Crystal & Symmetry & System & Theory & Remark & Result \\
\hline
O vacancy that has trapped two H in amorphous In–Ga–Zn oxide of composition In:Ga:Zn = 4:2:3 & - & - & HSE06 & a learned potential made the glass; not checked against measurements; in r2SCAN it would probably ionise first at some sites; a larger cell would probably lower r2SCAN's barrier at most sites & H2 formation barrier standard deviation over sites (lowest single hop from two metal-bound H, defect charge 0) 0.32 eV \\
the product complex of the gas-phase silylation Nb(CH3O)5 + SiH4 → Nb(CH3O)4(SiH3) + CH3OH & - & singlet & ωB97M-V//ωB97X-D3(BJ) & not checked against measurements & enthalpy relative to the separated reactants at 298 K 69.2 kJ/mol \\
the reaction cyclo[C(CCHO)CCHCHCH]* → cyclo[C(CCO)CCHCHCH]* + H* on Rh(211) & - & - & optB88-vdW//rev-vdW-DF2 & not checked against measurements & ΔrE for separately adsorbed species -0.02 eV \\
thermal ALD of CoAl on Al/Co-terminated CoAl(110) from Co(acac)2, then Al(N(CH3)2)3, then H2 & - & doses: 10 Pa for 2 s then 100 Pa for 10 s then 100 Pa for 10 s, with 5 s purges, acac: acetylacetonate & a mean-field microkinetic model on optB88-vdW//rev-vdW-DF2 (worse than guessing on published processes) & this model missed its lab check; the model has no sink for the precursor's carbon, so any that stays limits growth; no growth of CoAl, with solid Al2O3 favoured; that may be false, as this functional puts deposition too far uphill; not yet steady & net growth per cycle (GPC) of Al at 200 °C 0.00 atoms/nm²; net growth per cycle (GPC) of Co at 200 °C 0.00 atoms/nm²; net growth per cycle (GPC) of Al at 300 °C 0.19 atoms/nm²; net growth per cycle (GPC) of Co at 300 °C 0.015 atoms/nm² \\
isolated neutral Pb–Bi atom pair & - & spin treatment: unrestricted, state: lowest found & scalar-relativistic r2SCAN & - & S² expectation value at an internuclear distance of 1.6 Å 0.76; S² expectation value at an internuclear distance of 1.8 Å 0.76; S² expectation value at an internuclear distance of 2 Å 0.76; S² expectation value at an internuclear distance of 2.2 Å 0.76; S² expectation value at an internuclear distance of 2.4 Å 0.76; S² expectation value at an internuclear distance of 2.6 Å 0.77 \\
3-layer stack of H-MoTe2 in AbA BcB CaC stacking & - & stacking notation starts at the bottom, capitals mark anions & r2SCAN+rVV10 & not checked against measurements & VBM at Γ relative to the vacuum level above -5.068 eV; layer 1 contribution to the VBM (layers counted from the bottom) 13 %; layer 2 contribution to the VBM (layers counted from the bottom) 58 %; layer 3 contribution to the VBM (layers counted from the bottom) 29 %; conduction band minimum at K relative to the top vacuum level -3.994 eV; contribution of layer 1 from the bottom to the conduction band minimum 100 % \\
AlN, layered hexagonal, buckling suppressed by constraint, Lu dopant on 8.33% of cation sites & - & epitaxial constraint: wurtzite-phase (0001), biaxial strain -2%, single quasirandom configuration, Al44Lu4N48 & r2SCAN+rVV10 & - & effective CN of Al 3.2; average bond length of Al 1.779 angstrom; effective CN of Lu 4.2; average bond length of Lu 2.067 angstrom; effective CN of N 3.1; average bond length of N 1.785 angstrom \\
supported W_5 cluster on NH2- and NH-covered β-Si3N4(10-10) (4.5 and 4.5 per nm², respectively) & - & lowest-lying isomer found, unreacted with the support & r2SCAN+rVV10 & this method missed its lab check; may include a change of the surface itself; rests on an intact structure that is metastable against reacting with the surface & binding energy per atom relative to isolated adatoms (positive = bound) 3.80 eV; energy required to detach a single atom from the cluster onto the bare surface as an isolated adatom 5.74 eV \\
amorphous Ta2O5 with 4.7 OH/nm² & - & reaction AcOH → OAc* + H* (by O-H scission; AcOH = acetic acid), 1.27 nm² supercell & r2SCAN+rVV10 & one patch of a glass that a learned potential made; the slab has a lower form & dTS(H–O) of the bond formed in the reaction 1.23 angstrom; dTS(O–Ta) of the bond formed in the reaction 2.10 angstrom; O–H separation at the saddle point for the bond that breaks 1.18 angstrom; lower bound on the imaginary frequency of the transition state 331 1/cm \\
the reaction MoCl5* → MoCl4* + Cl* on Mo/N-terminated β-Mo2N(001) & - & - & harmonic transition-state theory on optB88-vdW//rev-vdW-DF2 & the same calculation in rev-vdW-DF2 missed its lab check on barriers; it probably has a faster way to split & log10 kf(200 °C) in s⁻¹ 9.8; log10 kf(300 °C) in s⁻¹ 10.3; log10 kf(400 °C) in s⁻¹ 10.7; log10 of the reverse rate coefficient in s⁻¹ per surface site at 300 °C, for unit coverages of the reacting species 0.2; log10 of the reaction probability per incident gas molecule at 300 °C 0.0 \\
monoclinic IGZO & P2/m, No. 10 & Si_Ga-N_O complex, Ga and Zn ordered in rows, charge +1, spin 1/2, on the O site with 2 Ga and 2 Zn at a mean 2.03 Å, about C1 symmetry, nucleus: Si with 3 O at 1.64 to 1.69 Å and 1 N at 1.76 Å, part of the defect, 1.76 Å from the atom with the most spin & DD-PBE0 on HSE06 geometries & the isotropic part lacks core polarization & isotropic hyperfine interaction with the ²⁹Si nucleus 35.1 MHz; b(²⁹Si) (A∥ = a + 2b) -0.53 MHz \\
cubic aluminum & Fm-3m, No. 225 & point defect Si_Al & RPBE + defect scattering theory & - & dρ_0/dc (c → 0) 0.566 μΩ cm per at.% \\
amorphous In-Ga-Zn oxide (In:Ga:Zn = 2:3:1) & - & O atom (bonded to 1 In and 2 Ga; 3.56 Å from the defect) at interstitial H (charge -1; as a hydroxyl; nearest metals Ga at 2.5 Å, Ga at 2.7 Å, In at 2.8 Å, In at 3.0 Å and Ga at 3.2 Å) & r²SCAN & such values missed their lab check; a learned potential made the glass; it may ionize in a larger cell; metals trap two of the electrons, and in HSE06 such forms are almost never as stable as charge +1 & ¹⁷O quadrupolar coupling constant C_Q 5.22 MHz; EFG asymmetry parameter η 0.40 \\
t-zirconium dioxide & - & point defect Ni_i & HSE06 & a lower state may be missing; less sure for a partly filled d or f shell; a charge may not be stable; the host's gap may be too narrow; this method missed its lab check & E(+4/+3) - E_VBM 1.33 eV; E_CBM - E(+4/+3) 4.41 eV; E(+3/+2) - E_VBM 1.38 eV; E_CBM - E(+3/+2) 4.35 eV \\
gaseous TaS2⁻ & - & singlet, anion of: tantalum disulfide & ωB97X-D3(BJ) & - & harmonic normal-mode frequency no. 1 of 3 counted from the lowest 119 1/cm; harmonic normal-mode frequency no. 2 of 3 counted from the lowest 504 1/cm; harmonic normal-mode frequency no. 3 of 3 counted from the lowest 514 1/cm \\
HfO2 & Pca21 & Na on Hf's site & r2SCAN with HSE06 band edges & a further charge may be stable & max. stable charge state q 0.00 e; lower limit of the stable charge states -3 e \\